Computed values

rev-vdW-DF2 predicts that TiMn2Se6 (P-3m1) (at 3 GPa) has a volume of 19.1 Å³ per atom.
r2SCAN+D3(BJ) gives Cu₃NO₄ (No. 164) a theoretical smallest direct gap of 0.736 eV.